DFT results

Co3Pt2Ga8 (Cmmm) was studied in r2SCAN meta-GGA, where its resistivity times mean free path along worst axis equals 24.8 ×10⁻¹⁶ Ω m² and its spin polarisation of current equals 3 %.

KCoCdH6 (P312) was studied in r2SCAN meta-GGA, where its energy above hull equals 6 meV/atom, its cohesive energy equals 2.42 eV/atom and its density equals 3.34 g/cm³.

Within r2SCAN meta-GGA, Ag2 Al13 (#2) is found to have an elastic constant (C44) of 37.8 GPa, an elastic constant (C55) of 33.0 GPa, an elastic constant (C66) of 35.0 GPa, an elastic constant (C14) of 3.6 GPa, an elastic constant (C15) of -0.3 GPa and an elastic constant (C16) of 0.2 GPa.

Within r2SCAN meta-GGA, Cu1 K6 O8 Si2 (#2) is found to have a shear modulus of 21.0 GPa, a Young's modulus of 54.1 GPa, a Poisson ratio of 0.28, a density of 2.78 g/cm³, a hydrostatic bulk modulus of 40.2 GPa and a universal anisotropy index of 0.95.

Within r2SCAN meta-GGA, In3 Zn1 (#123) is found to have a mean Bader basin volume (Zn) of 18.2 Å³ and a mean Bader basin volume (In) of 25.0 Å³.

Within r2SCAN+U, As1 Cr1 Cu1 O6 (#102) is found to have a formation energy of -1.4 eV/atom.

Within r2SCAN meta-GGA, Ca2 N1 Zn1 (#63) is found to have a permittivity at 633 nm (ε1) of 1.9 and a permittivity at 633 nm (ε2) of 13.

Co1 F6 Sn1 (#148) was studied in r2SCAN+U, where its largest spin moment within a sphere equals 2.66 μB.

Within r2SCAN meta-GGA, Cu2 S3 Sc1 (#65) is found to have a formation energy of -1.0 eV/atom.

Within r2SCAN + SOC, BaAu2Br8 (I422) is found to have a valence spin splitting of 10 meV, a valence spin splitting coefficient α of 0.13 eV Å and a conduction spin splitting of 0.00 meV.

Within r2SCAN meta-GGA, Ac2MgRhO6 (P21/c) is found to have a sizes of spin moments (with spin-orbit coupling, Rh) of 0.51 μB and a net spin moment (with spin-orbit coupling) of 0.98 μB per formula unit.

C12H14ClNO2S (#2) was studied in r2SCAN+rVV10, where its calculated least direct gap equals 3.25 eV.

Within r2SCAN+U, MnPtTiO6 (P-31c) is found to have a Neel temperature of 22 K, a mean field temperature of 30 K, a Curie Weiss temperature of -42 K, a magnon bandwidth of 6.2 meV, a fastest magnon speed of 4.1 km/s and a slowest magnon speed of 2.1 km/s.

Within r2SCAN meta-GGA, Ba2NiH4 (C2/c) is found to have a distance to the next valence band of 0.00 eV.

Cu1 F1 Li1 O4 S1 (#15) was studied in r2SCAN meta-GGA, where its hole mass (along b) equals 23 m_e.

Within r2SCAN meta-GGA, Ce1 Rh1 Si3 (#107) is found to have an electrons per atom (filled shells, Ce 5d) of 2.3, a band centre from the Fermi level (filled shells, Ce 5d) of -3.38 eV, an electrons per atom (filled shells, Ce 4f) of 1.2, a band centre from the Fermi level (filled shells, Ce 4f) of -0.51 eV, an electrons per atom (filled shells, Rh 4d) of 8.4 and a band centre from the Fermi level (filled shells, Rh 4d) of -3.66 eV.